Simulation summary

(111) surface of germanium with every outermost atom terminated by a single hydrogen atom, etch step (*Ge)3GeH + HCl(g) → (*Ge)3GeCl + H2(g) (HCl replacing H), 1.25 nm² cell / HSE06-D3(BJ)//r2SCAN+rVV10 (remark: its k-points omit Γ, so the gap may be too wide) / vacuum-referenced energy of the slab's lowest unoccupied state after reaction and desorption of any volatile product -3.36 eV
F-terminated wurtzite ZnO(101̄0) with 11.9 F/nm², ligand transfer F* + SiCl3(CH3) → Cl* + SiFCl2(CH3), which hands Cl to a top Zn atom (originally bonded to 4 F and 1 O), 1.34 nm² cell / r2SCAN+rVV10 (remark: the surface is metastable, as it has a lower form) / r(Cl–Zn) for the newly formed bond, product 2.29 Å